HSE06@PBE run on anti-K2NiF4-type Ca4Sb2O finished: calculated smallest valence-to-conduction band gap at the same k-point = 2.008 eV
SevenNet-0 (machine-learned potential) run on Nb2TiWO8 (niobium titanium tungsten oxide) [Cm], -0.75% uniaxial strain along [001] finished: cell volume per atom = 14 Å3/atom
DFT (PBEsol) run on LiFeP2O7 [P2_1], +3% biaxial strain in the (001) plane, other dimensions held finished: mean nearest-neighbour (NN) spacing = 1.612 Å, shortest O nearest-neighbour distance = 1.521 Å, maximum first-shell bond length around oxygen = 1.621 Å
DFT (PBE) run on HfNiSi4 (hafnium nickel silicide) [R-3m] finished: density of states within about 0.2 eV of the Fermi energy = 0.326 states/eV per atom
MS2 run on intermetallic NiAl2 [P-3m1] finished: cell volume per atom = 13 Å3/atom
rev-vdW-DF2 run on Al3B3N4Sb2 [P3m1] finished: density = 3.728 g/cc, mean nearest-neighbour (NN) spacing = 1.935 Å, lattice parameter along the a axis = 2.929 Å, unit-cell edge length c = 24.76 Å, mean distance between the antimony site and the 3 closest atoms = 2.707 Å
rVV10 run on Ga2NP [P-6m2], on the lattice of Al2NP finished: mean nearest-neighbour (NN) spacing = 2.092 Å, mean distance between the gallium site and the 3 closest atoms = 2.092 Å
B3LYP run on GaBNP [P-6m2] finished: calculated energy band gap = 1.1 eV
DFT (PBEsol) run on intermetallic CoAg [P6_3/mmc], no spin finished: E − E(FM start) = 308.1 meV per Co atom
DFT (r2SCAN) run on Sc2InAl3Mg3O12 [Cm], +1.5% biaxial strain in the (001) plane finished: maximum first-shell bond length around oxygen = 2.197 Å, out-of-plane strain ε⊥ for the (001) orientation = -1.290 %
DFT (r2SCAN) run on LiLaCdP2 (lithium lanthanum cadmium phosphide) [Pmmm] finished: G_VRH = 37.12 GPa, E_VRH = 93.59 GPa, Hill-averaged Poisson ratio = 0.261, longitudinal sound speed in the polycrystalline material = 4.650 km s⁻¹, transverse sound velocity vt of the polycrystalline aggregate = 2.645 km s⁻¹, Debye temperature from elastic wave velocities = 322.2 K
GFN1-xTB (tight binding) run on Ge2Si [Imm2] finished: minimum optical phonon frequency ω_min at the Γ point (imaginary modes negative) = 71.25 cm⁻¹